{"formula": "C interstitial at the asymmetric Σ17 (1 -5 5)/(-7 -1 1) grain boundary in bcc Mo (misorientation 61.9°)", "case": "site ranked 1 of 64 by stability with a machine-learned interatomic potential (1 = most stable), 0.71 solute atoms/nm²", "xc": "LAK + Landauer transport", "remark": "the same calculation in r2SCAN missed its lab check on pure metals' clean boundaries", "specific resistance added to the clean boundary's [fΩ m²]": 0.061, "specific resistance [fΩ m²]": 1.09, "mean electron reflection probability (incident from the (1 -5 5) grain) [%]": 54.5, "mean electron reflection probability (incident from the (-7 -1 1) grain) [%]": 57.1, "Landauer conductance per area [×10¹⁵ S/m²]": 0.5141}
{"formula": "Ti-doped Σ9 (221)[1-10] symmetric tilt grain boundary in fcc Rh", "case": "replacing Rh, 4.62 solute atoms per nm²", "xc": "r2SCAN + Landauer transport", "remark": "this method missed its lab check on pure metals' clean boundaries; may not be converged", "specific resistance added to the clean boundary's [fΩ m²]": 0.232, "specific resistance [fΩ m²]": 0.636, "mean electron reflection probability [%]": 59.0, "Landauer conductance per area [×10¹⁵ S/m²]": 0.9266}
{"formula": "C solute at the Σ7(0001) twist GB in hcp Ru", "case": "interstitial, 0.75 solute atoms/nm²", "xc": "r2SCAN + Landauer transport", "remark": "this method missed its lab check on pure metals' clean boundaries; the solute changed the boundary's structure; may not be converged", "specific resistance added to the clean boundary's [fΩ m²]": -0.025, "specific resistance [fΩ m²]": 0.602, "mean electron reflection probability [%]": 50.4, "Landauer conductance per area [×10¹⁵ S/m²]": 0.8363}
{"formula": "sulfur incorporated on the aluminum sublattice at the Σ5 (210) symmetric tilt grain boundary about [001] in CsCl-type NiAl", "case": "solute coverage of 2.73 nm⁻²", "xc": "LAK + Landauer transport", "remark": "the same calculation in r2SCAN missed its lab check on pure metals' clean boundaries; may not be converged", "specific resistance added to the clean boundary's [fΩ m²]": 0.037, "specific resistance [fΩ m²]": 0.888, "mean electron reflection probability [%]": 47.4, "Landauer conductance per area [×10¹⁵ S/m²]": 0.5333}
{"formula": "H interstitial at the Σ3 (111)[1-10] symmetric tilt grain boundary of CsCl-type RuAl", "case": "solute coverage of 3.24 nm⁻²", "xc": "LAK + Landauer transport", "remark": "the same calculation in r2SCAN missed its lab check on pure metals' clean boundaries; may not be converged", "specific resistance added to the clean boundary's [fΩ m²]": 0.070, "specific resistance [fΩ m²]": 1.60, "mean electron reflection probability [%]": 69.0, "Landauer conductance per area [×10¹⁵ S/m²]": 0.4307}
{"formula": "Si at the Σ11 STGB (boundary plane (113), tilt axis [1-10]) in fcc Ir", "case": "replacing Ir, 1.17 solute atoms per nm²", "xc": "r2SCAN + Landauer transport", "remark": "this method missed its lab check on pure metals' clean boundaries; may not be converged", "specific resistance added to the clean boundary's [fΩ m²]": 0.074, "specific resistance [fΩ m²]": 0.359, "mean electron reflection probability [%]": 42.2, "Landauer conductance per area [×10¹⁵ S/m²]": 1.177}
{"formula": "W-doped Σ3 (111)[1-10] coherent twin grain boundary of fcc Cu", "case": "replacing Cu, 6.02 solute atoms per nm²", "xc": "PBEsol + Landauer transport", "remark": "the same calculation in r2SCAN missed its lab check on pure metals' clean boundaries; the solute hardly binds there; the solute's site lies off the boundary plane; may not be converged", "specific resistance added to the clean boundary's [fΩ m²]": 1.38, "specific resistance [fΩ m²]": 1.40, "mean electron reflection probability [%]": 61.0, "Landauer conductance per area [×10¹⁵ S/m²]": 0.4350}
{"formula": "Mn substituting for Al at the (211) twin boundary in θ-CuAl2", "case": "solute coverage of 1.36 nm⁻²", "xc": "LDA + Landauer transport", "remark": "the same calculation in r2SCAN missed its lab check on pure metals' clean boundaries; may include another fault beside the boundary; what a magnetic solute adds depends strongly on the functional; may not be converged", "specific resistance added to the clean boundary's [fΩ m²]": 0.13, "specific resistance [fΩ m²]": 0.980, "mean electron reflection probability [%]": 49.5, "Landauer conductance per area [×10¹⁵ S/m²]": 0.5051}